cleavage of Si-O in Si(OH)3-OC2H5 (cluster model for deposited SiO2) by anionic OH⁻, in water, microsolvated by 3 extra waters, 1 mol/L etchant, associative route | LC-ωPBE-D3(BJ)/SMD//B3LYP-D4 (remark: this method missed its lab check) | Gibbs free energy barrier at 25 °C (largest rise from the reactants or any preceding minimum) 50.0 kJ/mol | per-bond log10 TST rate (rate in s⁻¹) for 1 M etchant at T = 25 °C 4.0
interstitial H in amorphous In-Sn-Zn oxide (In:Sn:Zn = 1:1:1), 150-atom sample no. 5, Fermi level at the conduction band minimum, against ½H2 | HSE06 (relaxed in HSE06) (remark: a learned potential made the glass; not checked against measurements) | defect formation energy at the lowest-energy site, q = +1 -1.46 eV | E_form at the most stable site (q = -1, hydride only for q = -1) 0.51 eV | lowest formation energy over all sites for a hydroxyl next to two trapped electrons at charge -1 -0.23 eV
clean β-Si3N4 (0001) surface after reconstruction, recoil ejection of Si from the surface, Si bound to the surface by 3 Si-N bonds and 0.66 Å lower than the top atom of the slab, kicked 25° off the outward normal along a random unobstructed azimuth, 1.50 nm² lateral cell, 0 K | HSE06 on r²SCAN geometries (remark: not checked against measurements) | frozen-geometry removal energy E_rem of neutral Si 13.29 eV
gaseous BOCl2, name: dichlorooxoboron | binary-encounter-Bethe (BEB) theory on Hartree-Fock orbitals with an ωB97M-V threshold (remark: this method missed its lab check; its ionization threshold is unsure) | σ_max (total electron-impact ionization) 8.31 Å²
stibnite antimony sulfide [Pnma, no. 62], Mg(i) | hybrid DFT (HSE06) | distance between Mg and its nearest neighbor S in the +2 charge state 2.35 Å | distance between Mg and its nearest neighbor S in the 0 charge state 2.35 Å
baddeleyite (zirconium dioxide), Sc(Zr)-Sc(Zr), charge -1, spin 1/2, about C1 symmetry, nucleus: O with 2 Zr at 2.02 to 2.13 Å and 1 Sc at 2.06 Å, 2.79 Å from the atom with the most spin | hybrid DFT (HSE06) (remark: this charge is never the stable one) | smallest-magnitude principal value of the ¹⁷O hyperfine tensor -0.40 MHz | oxygen-17 hyperfine interaction tensor eigenvalue with the middle absolute value -0.55 MHz | principal component of A(¹⁷O) with the largest absolute value -13.4 MHz | core spin-polarisation contribution to A_iso(¹⁷O) 3.47 MHz
amorphous SiO2 with a surface OH density of 4.1 nm⁻², gain peak (mostly the Si-C stretch of C bonded to two C and Si) in the infrared difference spectrum (after less before, reacting groups only, field normal to the surface, 20 cm-1 line width) of the step O-H* + SiPh(OMe)3 → O-SiPh(OMe)2* + MeOH, cell area 1.5 nm² | r²SCAN+rVV10 (remark: such values missed their lab check in r2SCAN+rVV10; one small patch, and a learned potential made the glass; the product may have lower forms) | harmonic wavenumber 1149 cm-1
polar orthorhombic (Pca21) ZrO2 with Se on 3.12% of the anion sites, stress-free, Zr32O62Se2 cell | r²SCAN+rVV10 | average Born effective charge of Zr 5.38 e | average Born effective charge of O -2.72 e | average Born effective charge of Se -1.83 e
wurtzite AlN [P63mc], Ca on Al's site next to Ca on Al's site, charge -1, spin 1/2, about Cs symmetry, nucleus: Al with 4 N at 1.87 to 1.90 Å, 4.5 Å from the atom with the most spin, mean of 2 alike | PBEsol on HSE06 geometries (remark: the sign means little, as η is near 1) | ²⁷Al quadrupolar coupling constant -2.18 MHz
(Sr, Ge)-codoped w-GaN with Sr on 4.17% and Ge on 4.17% of cation sites, unstressed single-domain crystal, disorder represented by a single Ga44Sr2Ge2N48 quasirandom cell | r²SCAN+rVV10 (remark: not checked against measurements) | C11 333 GPa | C12 131 GPa | C13 101 GPa | C33 367 GPa | C44 88 GPa
amorphous In-Ga oxide (In:Ga = 1:5), O atom (bonded to 1 In and 3 Ga at 1.87 to 2.29 Å), defect-free, quenched sample 8 | LAK on r²SCAN geometries (remark: such values missed their lab check; a learned potential made the glass) | ¹⁷O quadrupole coupling C_Q (eQV_zz/h) -3.17 MHz
sphalerite zinc telluride, F(Te), defect charge +1, F relaxes away from the ideal site | HSE06 (partly with r²SCAN force constants) + T-matrix (remark: not checked against measurements; the defect's scattering is probably a little low; a charged defect's resonance can depend on the cell's size) | first (lowest) phonon-scattering resonance frequency, from phase shifts, whether sharp or broad 2.4 THz
dissociation of adsorbed CH2C(C)CH into adsorbed CH2CC and CH on the Al-terminated (110) surface of D0₂₃ ZrAl3 | harmonic transition-state theory on optB88-vdW//rev-vdW-DF2 (remark: the same calculation in rev-vdW-DF2 missed its lab check on barriers) | lg(k_fwd/s⁻¹) at 200 °C -1.5 | lg(k_fwd/s⁻¹) at 300 °C 1.3 | lg(k_fwd/s⁻¹) at 400 °C 3.2 | log10 of the reverse reaction rate per site in s⁻¹ at unit coverages and 300 °C 3.7
H_O (one H on an O site) in amorphous In-W-Zn oxide with In:W:Zn = 3:1:2, averaged across sites | DFT (r2SCAN) (remark: a learned potential made the glass; not checked against measurements; the RPA puts such levels lower in energy; single trapped electrons weren't searched, and may be lower in hybrids; at some sites another trap is over 1 eV lower) | (+1/-1) defect level below the bottom of the conduction band -0.36 eV | depth of the ε(+1/-1) transition level below the CBM, after any downhill hop at each charge -0.52 eV
GaN(0001) at 3 F per 4 top-layer Ga, in which 5.7 N atoms per nm² have each been replaced by 3 F, 1.05 nm² surface cell | RPBE//r²SCAN+rVV10 (remark: a rebuilt layer, which a real surface needn't reach; the polar slab has an unscreened field) | vacuum-level shift ΔE_vac from the unmodified surface, with the slab-interior potential as reference 0.66 eV
amorphous Ga-Zn mixed oxide with a molar Ga-to-Zn ratio of 1:2, Zn atom (bonded to 4 O; 3.21 Å from the defect) at an O vacancy holding one H (charge -1; as H on metal; the missing O was bonded to 1 Ga and 2 Zn; nearest metals Zn at 1.4 Å, Ga at 1.6 Å, Zn at 2.3 Å, Zn at 3.2 Å and Zn at 3.3 Å) | HSE06 on r²SCAN geometries (remark: such values missed their lab check; a learned potential made the glass; metals trap two of the electrons, and in HSE06 such forms are almost never as stable as charge +1) | nuclear quadrupole coupling constant C_Q of ⁶⁷Zn 19.7 MHz
the reaction CH2N* → CH2* + N* on Pt(111) | RPBE//rev-vdW-DF2 (remark: not checked against measurements) | reaction energy at infinite separation of the adsorbed species 0.23 eV
amorphous In-Ga-Zn oxide (In:Ga:Zn = 1:4:1), O atom (of a hydroxyl; neighbours Ga at 1.91 Å (which has 5 O), In at 2.22 Å (5 O), Ga at 2.30 Å (5 O); H at 1.022 Å; 1.02 Å from the defect) at interstitial H (charge +1; as a hydroxyl; nearest metals Ga at 2.3 Å, In at 2.5 Å, In at 2.5 Å, Ga at 2.6 Å and Ga at 2.8 Å), 1 eV broadening, energy scale calibrated to ZnO's measured peak | r²SCAN with half a core hole (remark: not checked against measurements; a learned potential made the glass) | cross section at the 1st of 2 maxima in the O K-edge NEXAFS spectrum 0.70 Mb | absolute height of the 2nd of 2 peaks in the oxygen K-edge absorption spectrum 1.80 Mb
CH3CH2OH* → CH2CH2OH* + H* on Mo(110) precovered with 10.7 CO/nm², surface cell area 1.12 nm² | rev-vdW-DF2 (remark: the barrier may be too high, as the path starts above the reactants' lowest state) | d(C–H) at the transition state for the bond being cleaved 1.59 Å | ν_imag of the transition state (magnitude, slab frozen) 656 cm-1 | net adsorbate charge at the transition state from Bader analysis -0.24 e | change in forward activation energy on including zero-point energy -0.17 eV
N3≡Ga• dangling bond near the SiO2/Al0.25Ga0.75N polar-face interfaces, 0.6 Å into the Al0.25Ga0.75N from interface 1, the metal face, (0001), of Al0.25Ga0.75N against SiO2, total charge 0, reaction: among the atoms of Ga• + NH3, a step that breaks N-H and forms Ga-H | r²SCAN+rVV10 + transition-state theory with a kT/h prefactor (remark: one path at one site in one model; a more direct path may be much lower; not checked against measurements) | log10(kf/s⁻¹) with zero-point energy correction at 125 °C -1.5 | log10(kf/s⁻¹) with zero-point energy correction at 400 °C 4.6
α-germanium, B(Ge)-P(Ge), at the measured lattice, charge 0, C3v symmetry, local vibrational mode: the highest of 4, 2-fold degenerate | DFT (r2SCAN) | ¹¹B→¹⁰B isotope shift of the harmonic frequency for the defect's B atom 23.3 cm-1
cubic CaO (quicklime) [Fm-3m, no. 225], (211) facet, relaxed 1×1 slab, Ca–O-terminated on both sides, thickness 15.6 Å, interlayer spacing 0.98 Å at the cleavage plane | DFT (r2SCAN) (remark: may be a surface state) | ionization energy from the highest occupied level 2.35 eV
V_Si near the interface of ZrO2-capped SiO2 on Si(001), Si region, 1.7 Å from its upper (001) boundary with SiO2 (interface no. 1), 4 Si in the site's first coordination shell | HISS (remark: one site in one model; a nearby site is lower; a lower state of another sort isn't counted; the defect moves or rebonds away from this site; includes a wider rearrangement of the stack; the same calculation in HSE06 missed its lab check) | U_eff = E(q+1) + E(q−1) − 2E(q) at q = +1 0.68 eV | U_eff = E(q+1) + E(q−1) − 2E(q) at q = 0 0.14 eV
isolated Zn adatom on Ni(111) at an A step (square microfacet) | transition-state theory on r²SCAN+rVV10 with RPBE's prefactor (remark: this method missed its lab check on barriers) | periphery-diffusion hopping rate per path along the foot of the step at 25 °C 1.4e+07 s⁻¹ | periphery-diffusion hopping rate per path along the foot of the step at 100 °C 1.7e+08 s⁻¹ | periphery-diffusion hopping rate per path along the foot of the step at 250 °C 2.8e+09 s⁻¹ | periphery-diffusion hopping rate per path along the foot of the step at 400 °C 1.3e+10 s⁻¹
ordered Hf0.5Zr0.5O2 [Pc, no. 7], C(O)-Sc(Hf), polar orthorhombic phase, Hf and Zr in alternate (001) planes, charge 0, spin 1/2, on the O site with 2 Hf and 1 Zr at a mean 2.11 Å, about C1 symmetry, nucleus: O with 1 C at 1.39 Å, 1 Sc at 2.05 Å and 1 Zr at 2.12 Å, 1.39 Å from the atom with the most spin | DD-PBE0 on HSE06 geometries (remark: this charge is never the stable one) | isotropic ¹⁷O hyperfine constant A_iso -15.2 MHz | A_dip(¹⁷O) (A∥ = A_iso + 2A_dip) -25.7 MHz | CQ(¹⁷O) -6.82 MHz | net spin within the atom's Voronoi cell 0.150 electrons
Al on Zr's site near the interface of amorphous ZrO2 on amorphous Al2O3, 0.7 Å into the amorphous ZrO2 from interface 1, at a site bonded to 7 O | hybrid DFT (HSE06) (remark: one site in one model) | net magnetic moment (spin only) in charge state +1 0.00 μB | shortest interatomic distance from the Al atom to a bonded neighbour, O, charge state +1 1.776 Å | intrinsic atomic orbital (IAO) partial charge of Al in charge state +1 1.25 e
a free-standing (001) film of 6 cation layers cut from monoclinic (P21/c) Hf0.5Zr0.5O2, Hf and Zr in alternate planes, 2×1 cell, bare, doped with 2 Ga for Hf and 1 O vacancy per 53 Å² cell, dopants in the second cation layer at the face with the lower vacuum level before doping | r²SCAN+rVV10 (remark: not checked against measurements; includes a lasting rearrangement of the host) | mean change on doping in the bond vectors of cation layer 1, counted from the face with the higher vacuum level before doping 0.03 Å | mean change on doping in the bond vectors of cation layer 2, counted from the face with the higher vacuum level before doping 0.03 Å | mean change on doping in the bond vectors of cation layer 3, counted from the face with the higher vacuum level before doping 0.06 Å | mean change on doping in the bond vectors of cation layer 4, counted from the face with the higher vacuum level before doping 0.11 Å | mean change on doping in the bond vectors of cation layer 5, counted from the face with the higher vacuum level before doping 0.54 Å | mean change on doping in the bond vectors of cation layer 6, counted from the face with the higher vacuum level before doping 0.60 Å
vapor-phase conversion of CoCl2 and SiH2I2 into CoClI and SiH2ClI by exchange of ligands | ωB97X-D3(BJ) | Co–Cl interatomic distance for the bond that reacts in the first reactant 2.09 Å | Mayer bond index for the Co-Cl bond that reacts in the first reactant 1.13 | first reactant's Hirshfeld charge on cobalt 0.44 e | R_Si–I (reacting bond in reactant 2) 2.41 Å | Mayer bond index for the Si-I bond that reacts in the second reactant 1.18 | charge on the silicon centre in the second reactant by Hirshfeld partitioning 0.24 e
monoclinic gallium(III) oxide, Nb(Ga), charge +1, spin 1/2, on the Ga site with 6 O at a mean 2.00 Å, about Cs symmetry, nucleus: Ga with 4 O at 1.82 to 1.88 Å, 3.49 Å from the atom with the most spin, mean of 2 alike | hybrid DFT (HSE06) (remark: rough, as it's sensitive to the k-mesh; the isotropic part lacks core polarization) | ⁶⁹Ga isotropic hyperfine coupling 13.4 MHz | dipolar hyperfine coupling T(⁶⁹Ga) (A∥ = A_iso + 2T) 0.71 MHz
surface-hydroxylated α-Al2O3(0001) with bridge-bonded OH at an areal density of 15.3 nm⁻², band of the C-C stretch of CH bonded to two C (mixed with the bend of CH bonded to two C; the highest in wavenumber of 3 such; 2 modes per cell) at the reacting site after the step O-H* + SiPh(OMe)3 → O-SiPh(OMe)2* + MeOH, cell area 1.4 nm² | r²SCAN+rVV10 (remark: not checked against measurements; the product may have lower forms) | IR intensity per cell with the field normal to the surface 0.2 km/mol
Ru diffusion along the coincidence interface of Mo(110) with Ti-terminated TiN(111), 14:13 surface unit cells, twist angle 0.8°, in-plane strain in TiN of 0.2% and -2.7% | DFT (r2SCAN) (remark: this method missed its lab check; an idealized interface) | segregation energy from the Mo lattice interior, most stable bulk site as reference (negative = stable segregation) -0.64 eV
uncovered (0001) face of cobalt, N atom (in C2H6N; bonded to 2 C, and to 2 Co of the surface) of the adsorbed product of the step Ti(NMe2)4 → Ti(NMe2)3* + NMe2*, θ = 1.19 nm⁻² | r²SCAN ΔSCF on r²SCAN+rVV10 geometries (remark: its lab check passed, but had no case like this; the product may have lower forms) | EB(N 1s) (EF = 0, calibrated to one experimental line) 397.97 eV